| crystal | symmetry | case | theory | result |
|---|---|---|---|---|
| Hf4Pt2In5 | #10 | -2.25% biaxial strain parallel to (001), zero out-of-plane strain | PET-OMAD-S (machine-learned potential) | energy relative to the unstrained cell 11.32 meV/atom; mean in-plane stress, positive in tension -4.471 GPa |
| HfMo3N4 | C2/m | -1% uniaxial strain along [001] | PET-OMAD-S (machine-learned potential) | energy relative to the unstrained cell 1.234 meV/atom; uniaxial stress, positive in tension -3.957 GPa |
| LaIrPd | Imma | +4.5% biaxial strain in the (001) plane | CHGNet 0.3.0 (machine-learned potential) | energy relative to the unstrained cell 20.26 meV/atom; mean in-plane stress, positive in tension 3.339 GPa |
| scheelite-type BaWO4 | #88 | biaxial ε∥ = -2%, (100) plane | r²SCAN | energy relative to the unstrained cell 3.637 meV/atom; mean in-plane stress, positive in tension -1.528 GPa |